Simulation summary

According to DFT-r2SCAN, orthorhombic cadmium diphosphide [#33] has a rms displacement at 298 K (Cd, a) of 0.106 Å, a rms displacement at 298 K (Cd, b) of 0.110 Å, a rms displacement at 298 K (Cd, c) of 0.114 Å, a rms displacement at 298 K (P, a) of 0.095 Å, a rms displacement at 298 K (P, b) of 0.093 Å and a rms displacement at 298 K (P, c) of 0.093 Å.